Simulation summary

When orthorhombic HfSnS<sub>3</sub> (Pnma) (temperature: 300, carriers: holes, doping: 19) is calculated with AMSET, without screening, in r2SCAN with spin-orbit coupling, the AMSET hole drift mobility at T = 300 K is 19 cm2/V·s, the p-type Seebeck coefficient S (10¹⁹ cm⁻³, 300 K, AMSET) is 270 uV/K and the (S²σ)_max for hole doping (AMSET, T = 300 K) is 2.6 μW/(cm K²).
When tetragonal Cu<sub>2</sub>BeSiTe<sub>4</sub> (I-42m) is calculated with AMSET without the carriers' screening of phonons (r2SCAN's bands fitted to HSE06's, with spin-orbit coupling), the AMSET hole drift mobility at T = 300 K is 803 cm2/V·s, the (S²σ)_max for hole doping (AMSET, T = 300 K) is 16.2 μW/(cm K²), the p-type Seebeck coefficient S (10¹⁹ cm⁻³, 300 K, AMSET) is 186 uV/K, the dimensionless figure of merit at 300 K, optimized over hole concentration, for an assumed phonon thermal conductivity is 0.27, the AMSET-calculated p-type mobility at 300 K along the axis with the second-highest mobility is 869 cm2/V·s and the polar optical phonon scattering rate of holes in the pure crystal at 300 K is 5.6 per ps.
When triclinic Cu<sub>2</sub>ZnSiSe<sub>2</sub>S<sub>2</sub> (P1) (temperature: 300, bands: hse06, carriers: holes, doping: 19) is calculated with AMSET without the carriers' screening of phonons (r2SCAN's bands fitted to HSE06's, with spin-orbit coupling), the AMSET hole drift mobility at T = 300 K is 72 cm2/V·s, the AMSET-calculated p-type mobility at 300 K along the axis with the second-highest mobility is 46 cm2/V·s, the relative contribution of polar optical phonons to hole scattering in the pure crystal at 300 K is 95 %, the polar optical phonon scattering rate of holes in the pure crystal at 300 K is 33.0 per ps, the AMSET-calculated mobility at 300 K for a hole concentration of 10¹⁹ cm⁻³ is 33 cm2/V·s and the σ (p = 10¹⁹ cm⁻³, 300 K, AMSET) is 53 S/cm.
When tetragonal LiCuO (I4/mmm) is calculated with AMSET without the carriers' screening of phonons (r2SCAN's bands fitted to HSE06's, with spin-orbit coupling), the AMSET hole drift mobility at T = 300 K is 27 cm2/V·s, the (S²σ)_max for hole doping (AMSET, T = 300 K) is 3.4 μW/(cm K²), the p-type Seebeck coefficient S (10¹⁹ cm⁻³, 300 K, AMSET) is 369 uV/K, the dimensionless figure of merit at 300 K, optimized over hole concentration, for an assumed phonon thermal conductivity is 0.10, the AMSET-calculated p-type mobility at 300 K along the axis with the second-highest mobility is 31 cm2/V·s and the polar optical phonon scattering rate of holes in the pure crystal at 300 K is 27.5 per ps.
We ran AMSET without the carriers' screening of phonons (r2SCAN's bands fitted to HSE06's, with spin-orbit coupling) on β-GaS and found that its AMSET hole drift mobility at T = 300 K is 84 cm2/V·s, its (S²σ)_max for hole doping (AMSET, T = 300 K) is 4.8 μW/(cm K²), its p-type Seebeck coefficient S (10¹⁹ cm⁻³, 300 K, AMSET) is 263 uV/K, its dimensionless figure of merit at 300 K, optimized over hole concentration, for an assumed phonon thermal conductivity is 0.13, its AMSET-calculated p-type mobility at 300 K along the axis with the second-highest mobility is 22 cm2/V·s and its polar optical phonon scattering rate of holes in the pure crystal at 300 K is 35.3 per ps. In experiments on it, the hole mobility is 80 cm²/(V s).
We ran AMSET (r2SCAN's bands fitted to HSE06's, with spin-orbit coupling) on trigonal Cu<sub>2</sub>GaAlO<sub>4</sub> (P-3m1) (temperature: 300, bands: hse06, carriers: holes, doping: 19) and found that its AMSET hole drift mobility at T = 300 K is 15 cm2/V·s, its AMSET-calculated p-type mobility at 300 K along the axis with the second-highest mobility is 20 cm2/V·s, its relative contribution of polar optical phonons to hole scattering in the pure crystal at 300 K is 60 %, its polar optical phonon scattering rate of holes in the pure crystal at 300 K is 20.5 per ps, its AMSET-calculated mobility at 300 K for a hole concentration of 10¹⁹ cm⁻³ is 7 cm2/V·s and its σ (p = 10¹⁹ cm⁻³, 300 K, AMSET) is 12 S/cm.
When hexagonal GaTe is calculated with AMSET without the carriers' screening of phonons (r2SCAN's bands fitted to HSE06's, with spin-orbit coupling), the AMSET hole drift mobility at T = 300 K is 339 cm2/V·s, the p-type Seebeck coefficient S (10¹⁹ cm⁻³, 300 K, AMSET) is 159 uV/K, the AMSET-calculated p-type mobility at 300 K along the axis with the second-highest mobility is 156 cm2/V·s, the polar optical phonon scattering rate of holes in the pure crystal at 300 K is 19.8 per ps, the relative contribution of polar optical phonons to hole scattering in the pure crystal at 300 K is 86 % and the p-type power factor anisotropy at 300 K (AMSET, best-axis peak over worst-axis value at the same doping) is 3.8. When GaTe (monoclinic, C2/m) is measured, the hole mobility is 40 cm²/(V s).
We ran AMSET in r2SCAN with spin-orbit coupling on TlSbO3 (R-3) (temperature: 300, carriers: holes, doping: 19) and found that its AMSET hole drift mobility at T = 300 K is 8 cm2/V·s, its p-type Seebeck coefficient S (10¹⁹ cm⁻³, 300 K, AMSET) is 285 uV/K and its (S²σ)_max for hole doping (AMSET, T = 300 K) is 4.6 μW/(cm K²).
We ran AMSET without the carriers' screening of phonons (r2SCAN's bands fitted to HSE06's, with spin-orbit coupling) on orthorhombic SrSc<sub>2</sub>S<sub>4</sub> (Pnma) and found that its AMSET hole drift mobility at T = 300 K is 32 cm2/V·s, its (S²σ)_max for hole doping (AMSET, T = 300 K) is 2.2 μW/(cm K²), its p-type Seebeck coefficient S (10¹⁹ cm⁻³, 300 K, AMSET) is 244 uV/K, its dimensionless figure of merit at 300 K, optimized over hole concentration, for an assumed phonon thermal conductivity is 0.06, its AMSET-calculated p-type mobility at 300 K along the axis with the second-highest mobility is 17 cm2/V·s and its polar optical phonon scattering rate of holes in the pure crystal at 300 K is 72.8 per ps.
We ran AMSET in r2SCAN on ScAlCO (R-3m) (temperature: 300, carriers: holes, doping: 19) and found that its AMSET hole drift mobility at T = 300 K is 123 cm2/V·s, its p-type Seebeck coefficient S (10¹⁹ cm⁻³, 300 K, AMSET) is 309 uV/K and its (S²σ)_max for hole doping (AMSET, T = 300 K) is 20.7 μW/(cm K²).
When tetragonal AgMg<sub>2</sub>AlTe<sub>4</sub> (I-42m) is calculated with AMSET without the carriers' screening of phonons (r2SCAN's bands fitted to HSE06's, with spin-orbit coupling), the AMSET hole drift mobility at T = 300 K is 44 cm2/V·s, the (S²σ)_max for hole doping (AMSET, T = 300 K) is 6.6 μW/(cm K²), the p-type Seebeck coefficient S (10¹⁹ cm⁻³, 300 K, AMSET) is 282 uV/K, the dimensionless figure of merit at 300 K, optimized over hole concentration, for an assumed phonon thermal conductivity is 0.15, the AMSET-calculated p-type mobility at 300 K along the axis with the second-highest mobility is 38 cm2/V·s and the polar optical phonon scattering rate of holes in the pure crystal at 300 K is 49.7 per ps.
When orthorhombic CdBeS<sub>2</sub> (Pna2<sub>1</sub>) (temperature: 300, carriers: holes, doping: 19) is calculated with AMSET in r2SCAN with spin-orbit coupling, the AMSET hole drift mobility at T = 300 K is 18 cm2/V·s, the p-type Seebeck coefficient S (10¹⁹ cm⁻³, 300 K, AMSET) is 327 uV/K and the (S²σ)_max for hole doping (AMSET, T = 300 K) is 14.3 μW/(cm K²).
When tetragonal Bi<sub>2</sub>OS<sub>2</sub> (P4/nmm) is calculated with AMSET without the carriers' screening of phonons (r2SCAN's bands fitted to HSE06's, with spin-orbit coupling), the AMSET hole drift mobility at T = 300 K is 124 cm2/V·s, the (S²σ)_max for hole doping (AMSET, T = 300 K) is 15.6 μW/(cm K²), the p-type Seebeck coefficient S (10¹⁹ cm⁻³, 300 K, AMSET) is 261 uV/K, the dimensionless figure of merit at 300 K, optimized over hole concentration, for an assumed phonon thermal conductivity is 0.37, the AMSET-calculated p-type mobility at 300 K along the axis with the second-highest mobility is 186 cm2/V·s and the polar optical phonon scattering rate of holes in the pure crystal at 300 K is 63.7 per ps.
When tetragonal AgCuCdSiS<sub>4</sub> (I-4) is calculated with AMSET without the carriers' screening of phonons (r2SCAN's bands fitted to HSE06's, with spin-orbit coupling), the AMSET hole drift mobility at T = 300 K is 16 cm2/V·s, the (S²σ)_max for hole doping (AMSET, T = 300 K) is 9.4 μW/(cm K²), the p-type Seebeck coefficient S (10¹⁹ cm⁻³, 300 K, AMSET) is 395 uV/K, the dimensionless figure of merit at 300 K, optimized over hole concentration, for an assumed phonon thermal conductivity is 0.23, the AMSET-calculated p-type mobility at 300 K along the axis with the second-highest mobility is 16 cm2/V·s and the polar optical phonon scattering rate of holes in the pure crystal at 300 K is 87.6 per ps.
We ran AMSET without the carriers' screening of phonons (r2SCAN's bands fitted to HSE06's, with spin-orbit coupling) on tetragonal Mg<sub>5</sub>SeS<sub>4</sub> (I4/mmm) and found that its AMSET hole drift mobility at T = 300 K is 12 cm2/V·s, its (S²σ)_max for hole doping (AMSET, T = 300 K) is 3.8 μW/(cm K²), its p-type Seebeck coefficient S (10¹⁹ cm⁻³, 300 K, AMSET) is 339 uV/K, its dimensionless figure of merit at 300 K, optimized over hole concentration, for an assumed phonon thermal conductivity is 0.10, its AMSET-calculated p-type mobility at 300 K along the axis with the second-highest mobility is 13 cm2/V·s and its polar optical phonon scattering rate of holes in the pure crystal at 300 K is 107.5 per ps.
We ran AMSET without the carriers' screening of phonons (r2SCAN's bands fitted to HSE06's, with spin-orbit coupling) on wurtz-stannite Cu<sub>2</sub>HgSiS<sub>4</sub> and found that its AMSET hole drift mobility at T = 300 K is 16 cm2/V·s, its p-type Seebeck coefficient S (10¹⁹ cm⁻³, 300 K, AMSET) is 341 uV/K, its AMSET-calculated p-type mobility at 300 K along the axis with the second-highest mobility is 10 cm2/V·s, its polar optical phonon scattering rate of holes in the pure crystal at 300 K is 100.3 per ps, its relative contribution of polar optical phonons to hole scattering in the pure crystal at 300 K is 96 % and its σ (p = 10¹⁹ cm⁻³, 300 K, AMSET) is 19 S/cm.
We ran AMSET without the carriers' screening of phonons (r2SCAN's bands fitted to HSE06's, with spin-orbit coupling) on ilmenite-type CuVO<sub>3</sub> (R-3) and found that its AMSET hole drift mobility at T = 300 K is 3 cm2/V·s, its (S²σ)_max for hole doping (AMSET, T = 300 K) is 10.4 μW/(cm K²), its p-type Seebeck coefficient S (10¹⁹ cm⁻³, 300 K, AMSET) is 563 uV/K, its dimensionless figure of merit at 300 K, optimized over hole concentration, for an assumed phonon thermal conductivity is 0.28, its AMSET-calculated p-type mobility at 300 K along the axis with the second-highest mobility is 4 cm2/V·s and its polar optical phonon scattering rate of holes in the pure crystal at 300 K is 84.4 per ps.
When Mg4GeSi (R-3m) is calculated with AMSET without the carriers' screening of phonons (r2SCAN's bands fitted to HSE06's, with spin-orbit coupling), the AMSET hole drift mobility at T = 300 K is 162 cm2/V·s, the (S²σ)_max for hole doping (AMSET, T = 300 K) is 30.4 μW/(cm K²), the p-type Seebeck coefficient S (10¹⁹ cm⁻³, 300 K, AMSET) is 309 uV/K, the dimensionless figure of merit at 300 K, optimized over hole concentration, for an assumed phonon thermal conductivity is 0.52, the AMSET-calculated p-type mobility at 300 K along the axis with the second-highest mobility is 164 cm2/V·s and the polar optical phonon scattering rate of holes in the pure crystal at 300 K is 23.2 per ps.
When KNO<sub>3</sub> phase II (temperature: 300, bands: hse06, carriers: holes, doping: 19) is calculated with AMSET without the carriers' screening of phonons (r2SCAN's bands fitted to HSE06's, with spin-orbit coupling), the AMSET hole drift mobility at T = 300 K is 0.0 cm2/V·s, the AMSET-calculated p-type mobility at 300 K along the axis with the second-highest mobility is 0.0 cm2/V·s, the relative contribution of polar optical phonons to hole scattering in the pure crystal at 300 K is 98 %, the polar optical phonon scattering rate of holes in the pure crystal at 300 K is 1024.2 per ps, the AMSET-calculated mobility at 300 K for a hole concentration of 10¹⁹ cm⁻³ is 0.0 cm2/V·s and the σ (p = 10¹⁹ cm⁻³, 300 K, AMSET) is 0.00 S/cm.
We ran AMSET without the carriers' screening of phonons (r2SCAN's bands fitted to HSE06's, with spin-orbit coupling) on orthorhombic HgCd<sub>2</sub>S<sub>3</sub> (Cmc2<sub>1</sub>) (temperature: 300, bands: hse06, carriers: holes, doping: 19) and found that its AMSET hole drift mobility at T = 300 K is 12 cm2/V·s, its AMSET-calculated p-type mobility at 300 K along the axis with the second-highest mobility is 13 cm2/V·s, its relative contribution of polar optical phonons to hole scattering in the pure crystal at 300 K is 90 %, its polar optical phonon scattering rate of holes in the pure crystal at 300 K is 125.8 per ps, its AMSET-calculated mobility at 300 K for a hole concentration of 10¹⁹ cm⁻³ is 10 cm2/V·s and its σ (p = 10¹⁹ cm⁻³, 300 K, AMSET) is 15 S/cm.
We ran AMSET without the carriers' screening of phonons (r2SCAN's bands fitted to HSE06's, with spin-orbit coupling) on LiNbO3-type ZnTiO<sub>3</sub> (R3c) and found that its AMSET hole drift mobility at T = 300 K is 10 cm2/V·s, its (S²σ)_max for hole doping (AMSET, T = 300 K) is 5.8 μW/(cm K²), its p-type Seebeck coefficient S (10¹⁹ cm⁻³, 300 K, AMSET) is 416 uV/K, its dimensionless figure of merit at 300 K, optimized over hole concentration, for an assumed phonon thermal conductivity is 0.17, its AMSET-calculated p-type mobility at 300 K along the axis with the second-highest mobility is 12 cm2/V·s and its polar optical phonon scattering rate of holes in the pure crystal at 300 K is 62.8 per ps.
When HgZn2Te3 (Cc) is calculated with AMSET without the carriers' screening of phonons (r2SCAN's bands fitted to HSE06's, with spin-orbit coupling), the AMSET hole drift mobility at T = 300 K is 66 cm2/V·s, the (S²σ)_max for hole doping (AMSET, T = 300 K) is 8.0 μW/(cm K²), the p-type Seebeck coefficient S (10¹⁹ cm⁻³, 300 K, AMSET) is 261 uV/K, the dimensionless figure of merit at 300 K, optimized over hole concentration, for an assumed phonon thermal conductivity is 0.20, the AMSET-calculated p-type mobility at 300 K along the axis with the second-highest mobility is 63 cm2/V·s and the polar optical phonon scattering rate of holes in the pure crystal at 300 K is 56.0 per ps.